Calculated properties

compound, case, theory, remark, Cl 2p3/2 core-level shift (CLS) from the line of Cl bound to W in gas-phase WOCl4 [eV], "Cl 2p3/2 binding-energy shift excluding final-state relaxation, relative to Cl bound to W in gaseous WOCl4 [eV]", final-state relaxation contribution to the Cl 2p3/2 chemical shift from chlorine bonded to tungsten in the free WOCl4 molecule [eV]
bare (0001) surface of α-Al2O3, "Cl atom (in Cl2OW; bonded to W, and to Al of the surface) of reacted WOCl4 (split into Cl2OW (on Al and O) and 2 × Cl (on Al)), areal coverage of 0.73 per square nanometer", r2SCAN ΔSCF on r2SCAN+rVV10 geometries, not checked against measurements; other products may be lower, -1.00, -0.53, -0.47